Computed values

LuNi intermetallic (Pnma), (010) surface, film thickness 8.0 Å
functional: r2SCAN
N(E) within ~0.2 eV of E$_F$: 0.690 states/eV per atom

InGa$_3$TeSe$_2$S (Pm)
functional: HSE06+D3(BJ)
remark: doubtful: it includes the strain energy of another functional's geometry
mixing energy relative to In$_4$TeSe$_2$S and Ga$_4$TeSe$_2$S in the Pm structure: 27.74 meV per atom

CaGeO$_3$ perovskite (Pnma), substitutional Sc impurity at the Ca site ($\mathrm{Sc_{Ca}}$), substitution level 1/8
functional: r2SCAN
calculated widest gap in the density of states around E$_F$: 2.890 eV
calculated occupied-unoccupied gap: 0.000 eV

La4YSe5 (I4/mmm), (110) surface, 11.9 Å film
functional: LDA
N(E) within ~0.2 eV of E$_F$: 0.606 states/eV per atom

CdHg3ZnS5 (Cm), neutral Hg-on-S antisite (site 1 of 5), 30-atom cell
functional: WC
remark: doubtful
net spin magnetic moment per cell: 0.002 μB

magnesium lead sulfide MgPb$_2$S$_3$ (P$\bar{3}$m1), (11$\bar{2}$0) surface, film thickness 12.0 Å
functional: MS1
remark: doubtful: it includes the strain energy of another functional's geometry
surface energy γ: 0.28 J m⁻²

V$_2$W$_2$BC$_3$ (Cm)
functional: rMS-RPBEl
remark: doubtful: it includes the strain energy of another functional's geometry
ΔE$_f$: 0.08 eV atom⁻¹

Hf$_5$TaRu$_6$ intermetallic (Immm)
functional: HSE06
remark: doubtful: it includes the strain energy of another functional's geometry
ΔE$_f$: -0.92 eV atom⁻¹

Zn$_2$SnSiP$_4$ (I$\bar{4}$), substitutional In impurity at the Si site ($\mathrm{In_{Si}}$), substitution level 1/5
functional: r2SCAN
energy of substitution: 0.95 eV

Ca$_3$Cu$_4$ intermetallic (R$\bar{3}$), substitutional Fe impurity at the Cu site ($\mathrm{Fe_{Cu}}$) (site 1 of 3), substitution level 1/16
functional: WC
N(E) within ~0.4 eV of E$_F$: 0.530 states/eV per atom
spin polarisation near the Fermi level: -19.38 %
net spin magnetic moment per cell: 1.573 μB
maximum site-projected spin moment: 2.259 μB

VZn$_3$Ga$_3$ intermetallic (R$\bar{3}$m), neutral Zn on the vanadium site ($\mathrm{Zn_{V}}$), 28 atoms per supercell
functional: LDA
N(E) within ~0.4 eV of E$_F$: 0.329 states/eV per atom

niobium telluride Nb$_3$Te$_4$ (P6$_3$/m), substitutional Cd impurity at the Nb site ($\mathrm{Cd_{Nb}}$), substitution level 1/18
functional: PBEsol
N(E) within ~0.4 eV of E$_F$: 0.446 states/eV per atom

Mg$_4$Ni$_5$Sn$_6$ intermetallic (Cm), neutral Mg monovacancy ($\mathrm{V_{Mg}}$) (site 4 of 4), 45 atoms per supercell, pure elements as reference
functional: PET-MAD-S 1.6 (machine-learned potential)
E$_f$: 1.97 eV

CaScCuS$_2$Te (Cmcm), neutral interstitial Cu ($\mathrm{Cu_{i}}$), 36 atoms per supercell
functional: r2SCAN
max. displacement of host atoms: 0.254 Å

TaSnSe4 (C2/m), sheet, 1 layer
functional: rVV10
N(E) within ~0.2 eV of E$_F$: 0.473 states/eV per atom

Nb2WMo (F-43m), (110) surface, 6.8 Å film
functional: r2SCAN
remark: doubtful
N(E) within ~0.2 eV of E$_F$: 0.958 states/eV per atom

Mg2Pd6B (Fm-3m)
functional: r2SCAN
N(E) within ~0.4 eV of E$_F$: 0.392 states/eV per atom

PtPd$_5$GeSi$_2$ (Amm2), substitutional Cd impurity at the Pd site ($\mathrm{Cd_{Pd}}$) (site 3 of 3), substitution level 1/20
functional: HSE06
remark: doubtful: it includes the strain energy of another functional's geometry
energy of substitution: 1.32 eV

Ru$_2$Co$_3$ intermetallic, (100)-oriented film, approx. thickness: 11 Å, orientation: {211} (parent cubic basis), substitution: Cu for outermost Ru
functional: r2SCAN
N(E) within ~0.2 eV of E$_F$: 1.013 states/eV per atom
spin polarisation near the Fermi level: -25.46 %
maximum site-projected spin moment: 1.964 μB

Ba$_8$SrPt$_4$ intermetallic (P$\bar{1}$), neutral interstitial Ba ($\mathrm{Ba_{i}}$), 26 atoms per supercell, pure elements as reference
functional: AM05
remark: doubtful: it includes the strain energy of another functional's geometry
E$_f$: 0.13 eV

CsNa$_2$Bi intermetallic (P$\bar{3}$m1), (10$\bar{1}$1) surface, film thickness 8.9 Å
functional: PBEsol
ionization potential (IP): 2.73 eV

Ba$_2$OHI, (100)-oriented film, film thickness ~12 Å, plane indexed on the ordered lattice, Pb replacing the outermost Ba atoms
functional: sX-LDA
electron affinity χ: 2.53 eV

Ga$_3$Al$_2$P$_2$As$_3$ (Cm), neutral As monovacancy ($\mathrm{V_{As}}$) (next to 3 Al and 1 Ga), 30 atoms per supercell
functional: MS-PBEl
net spin magnetic moment per cell: 1 μB
maximum site-projected spin moment: 0.141 μB

lithium thallium chloride LiTlCl$_4$ (C2/m), 2D slab, 1-layer
functional: HSE06+D3
ionization potential (IP): 8.95 eV